Simulation summary

compound; space group; case; theory; computed E_gap [eV]
GeSi₂N₄; Cc; ε_[100] = +1.6%, uniaxial; HSE06@PBE; 4.71